Calculated properties

(112̄0) ordered SnS₀.₅Se₀.₅ surface [R3̄m], slab thickness = 6.2 Å; optB86b-vdW; workfunction: 4.24 eV
ordered GaSb₀.₂₅As₀.₇₅ [P3m1], neutral vacant antimony site (Va_{Sb}), 32-atom supercell; DFT (PBEsol); average outward relaxation of the first-neighbor shell around the defect: -0.161 angstrom; largest displacement magnitude among host-lattice atoms: 0.543 angstrom
CdZnSeTe [R3m]; DFT (PBEsol); E_form: -0.49 eV atom⁻¹
AlGa₂P₃ [P1̄], neutral native aluminum interstitial (Alᵢ), 24-atom supercell, referenced to the pure elements; MACE-MPA-0+D3(BJ) (machine-learned potential); E_f: 1.25 eV